Calculations on the (010) surface of BaRh2In5 in Immm (15.6 Å film) with HSE06 yield a theoretical band gap E_g of 0.00 eV. With HSE06, we obtain for a (100)-oriented OSiZr3 surface in Cmcm (7.0 Å thin film) a theoretical band gap E_g of 0.00 eV.